Computed values

compound	symmetry	case	method	remark	ionisation energy [eV]
Pb4SnSe2Te3	Cm	(010) surface, 8.9 Å film	HSEsol	-	5.0
HgAsP (11-20) surface	No. 160	5.2 Å film	HISS+SOC	-	5.0
GeS2	Fdd2	(010) surface, 15.0 Å film	vdW-DF3-opt2	-	6.4
VCs₂F₄ (100) surface	No. 139	8.5 Å film	HSE03	not the ground state	2.4
SbSeCl	-	S on the Se site (S_Se) in a sheet, 1 in 10	mBEEF	-	6.4
InZnCsP₂ (110) surface	No. 12	11.9 Å film	MS-PBEl	-	3.1
YLuO3	R3c	(11-20) surface, 5.7 Å film	WC	-	5.4
strontium pyrophosphate (110) surface	No. 12	11.4 Å film	PBEsol	-	5.6
rubidium hexafluorosilicate (110) surface	No. 225	8.9 Å film	optB88-vdW	-	8.1
Cs₂Ge₃Te₅ (010) surface	No. 12	4.3 Å film	LDA	-	4.5
SnCaTeO₆ (11-20) surface	No. 149	10.6 Å film	HSE06	-	8.0
ordered In₀.₇₅Ga₀.₂₅P₀.₅Sb₀.₅ (11-20) surface	No. 160	6.5 Å film	r²SCAN+D3(BJ)-ATM	-	5.1
CoY₂MgO₆ (11-20) surface	No. 148	10.8 Å film	r²SCAN	-	6.0
SnZnCs₂Te₄ (100) surface	No. 121	18.0 Å film	HSE12s+SOC	-	5.4
Cd2HgS2Te	I-4m2	(100) surface, 4.3 Å film	r²SCAN	-	5.6
Ga₃P₂As (010) surface	No. 9	17.5 Å film	TASK	-	5.4
LaBrI2	P21/m	(001) surface, 15.0 Å film	HSEsol+SOC	-	6.9
BiSO₃F (010) surface	No. 11	10.6 Å film	HSE12+SOC	-	7.4
zinc tungstate	-	(001) thin film, about 8 Å thick ({101} on the underlying tetragonal axes), with S for the outermost O	GAM	-	6.7
GaAl4As2Sb3	Cm	(010) surface, 4.2 Å film	HSE06	-	5.7
AlGa₂B₂As₅ (11-20) surface	No. 160	7.5 Å film	r²SCAN	-	5.3
K2CdSiTe4	-	(100) film, about 13 Å thick (on the ordered crystal's own axes), with Se for the outermost Te	r²SCAN	-	5.5
ordered ZrSe₁.₅Te₀.₅	No. 8	2D sheet, 2 layers	HSE03	doubtful: this k-mesh is coarse for a metal	5.4
scandium(III) selenide	No. 166	2D sheet, 3 layers	HSE06+D3	-	6.9
SnPb₃S₄ (010) surface	No. 11	8.3 Å film	LDA	-	4.9
CdCsAs	-	(100) thin film, about 9 Å thick (on the ordered crystal's own axes)	HSE06	-	3.1
CaPtH4	-	(001) film, about 10 Å thick (on the ordered crystal's own axes), with F for the outermost H	TM	-	4.8
Ag₂CaLi₂P₂ (10-11) surface	No. 166	3.6 Å film	r²SCAN	-	3.0
IrKS₂	-	(11-20) thin film, about 11 Å thick (on the ordered crystal's own axes)	sX-LDA	-	4.1
Bi₂Ge₂O₇ (110) surface	No. 12	17.0 Å film	PBEsol	-	6.2
WScN₃ (001) surface	No. 11	15.0 Å film	r²SCAN	-	5.6
Cs2VOF5	I4mm	(100) surface, 9.3 Å film	AM05	-	7.2